At the PET-OMat-S (machine-learned potential) level, a (010)-oriented surface of BaZnIn (C2/m, No. 12) (slab thickness = 5.0 Å) shows a γ$_{surf}$ of 0.46 J m-2.

At the MS-B86bl level, VFe$_{4}$Al$_{3}$ (P4/mmm, No. 123) (remark: doubtful: the average over energy may be far from the value at the Fermi level itself, and can even change the other way) shows a DOS spin polarization near E$_{F}$ of -55.31 %.

According to DFT (PBEsol), Au$_{2}$In$_{6}$Sn (P-3m1, No. 164) has a bulk modulus B$_{0}$ of 58 GPa.

At the HISS level, a (010)-oriented surface of V$_{5}$Ru$_{6}$Zn (Cmmm, No. 65) (slab thickness = 12.6 Å) shows an E$_{vac}$ − E$_{F}$ of 5.05 eV.

At the rVV10 level, a (001)-oriented surface of BaTeSe$_{2}$ (C2/c, No. 15) (slab thickness = 7.2 Å) shows an E$_{vac}$ − E$_{CBM}$ of 4.26 eV.

At the hybrid DFT (HSE06) level, a (10-10)-oriented surface of BaTlSb (P6$_{3}$mc, No. 186) (slab thickness = 12.6 Å) shows a mean distance to the closest neighbouring atom of 3.168 Å, a slab thickness between the outermost nuclei of 11.45 Å and a closest atom–atom distance of 3.040 Å.

According to HISS, Fe substituting for Nb in Nb$_{3}$S$_{4}$ (P6$_{3}$/m, No. 176) (16.7% Fe-doped) has a total magnetization of the cell of 2.387 Bohr magnetons and a max. atomic spin moment m$_{s}$ of 3.366 Bohr magnetons.

According to r2SCAN+rVV10, W$_{2}$FeB$_{2}$ (P4/mbm, No. 127) has a DOS within ~0.4 eV of E$_{F}$ of 0.404 states/eV per atom, a DOS spin polarization near E$_{F}$ of -5.75 % and a max. atomic spin moment m$_{s}$ of 2.012 Bohr magnetons.

At the optB88-vdW level, a (100)-oriented surface of Ti$_{3}$Ru (Immm, No. 71) (slab thickness = 9.2 Å) shows a DOS within ~0.2 eV of E$_{F}$ of 1.358 states/eV per atom.

At the hybrid DFT (HSE06) level, MgSnP (P4/nmm, No. 129) shows a calculated band gap E$_{g}$ of 0.00 eV.

According to PET-OMat-S (machine-learned potential), Cu$_{2}$SnSSe$_{2}$ (Cmc2$_{1}$, No. 36) has a bulk modulus B$_{0}$ of 58 GPa.

According to hybrid DFT (HSE06), a (110)-oriented surface of Ta$_{2}$Mo$_{3}$ (P4/mmm, No. 123) (slab thickness = 6.7 Å) has a DOS within ~0.2 eV of E$_{F}$ of 0.787 states/eV per atom.

According to AM05+U, rhombohedral zinc germanate has a conduction-band effective mass of 0.30 m0.

At the DFT (PBEsol) level, a 2D sheet of CaPb$_{2}$Br$_{6}$ shows an ionization potential (IP) of 6.93 eV.

At the DFT (PBEsol) level, YGaF6 (Fm-3m) (remark: doubtful) shows a hole effective mass (harmonic mean over directions) of 3.796 m0.

According to hybrid DFT (HSE06), BeZn$_{3}$Te$_{4}$ (I-42m, No. 121) has a heat of formation of -0.58 eV per atom.

At the optB88-vdW level, MnP-type platinum silicide shows a DOS within ~0.4 eV of E$_{F}$ of 0.247 states/eV per atom.

According to DFT (r2SCAN), P substituting for S (site 2 of 3) in Zn5S3Se2 (R3m) (11.1% P) has a lattice parameter a of 3.880 Å, a lattice constant c of 47.90 Å, an average distance from the dopant site to its 4 nearest neighbors of 2.311 Å and a change in average atomic volume of 0.164 %.

At the DFT (r2SCAN) level, BaCa$_{2}$Mg (P4mm, No. 99) shows a lattice parameter a of 4.169 Å, a lattice constant c of 9.809 Å, a ρ of 2.355 g/cc, a mean distance to the closest neighbouring atom of 3.626 Å and a closest atom–atom distance of 3.413 Å.

According to HSE06+D3, a 2D sheet of ordered Hf$_{0.25}$Zr$_{0.75}$Se$_{2}$ (R-3m, No. 166) (3-layer-thick film) has a cleavage energy E$_{cl}$ of 0.24 J m-2.

At the r2SCAN+D3(BJ) level, ordered CdS$_{0.4}$Se$_{0.6}$ (I-4m2, No. 119) shows a heat of formation of -0.78 eV per atom.

According to hybrid DFT (HSE06), Ru substituting for Sn in SnSb$_{2}$Te$_{4}$ (R-3m, No. 166) (1-in-4 replacement) has a calculated max. energy gap near E$_{F}$ of 0.510 eV and a calculated gap between the highest occupied and lowest unoccupied levels of 0.510 eV.

According to PET-OMAD-S (machine-learned potential), a (110)-oriented surface of BaYPt$_{2}$ (P4/mmm, No. 123) (slab thickness = 5.0 Å) has a γ$_{surf}$ of 0.64 J m-2.

According to GW (G0W0@r2SCAN), a neutral O interstitial in In3Ga3P4As2 (Pmm2) (24-atom cell) has a calculated max. energy gap near E$_{F}$ of 1.423 eV and a calculated gap between the highest occupied and lowest unoccupied levels of 1.423 eV.